DFT results

r²SCAN run on InGaZnO4 (amorphous), In atom (bonded to 4 O; to 5 O without the defect; 2.74 Å from the defect) at an O vacancy (charge 0; the missing O was bonded to 2 In, 1 Ga and 1 Zn; nearest metals In at 1.8 Å, Zn at 1.9 Å, Ga at 2.2 Å, In at 2.7 Å and Zn at 3.2 Å) (remark: not checked against measurements; a learned potential made the glass; with the core hole its sign may differ) finished: initial-state In 1s binding-energy shift (relative to its element's mean in the defect-free film) = -0.08 eV, initial-state In 1s binding-energy shift (relative to the same atom without the defect) = 0.33 eV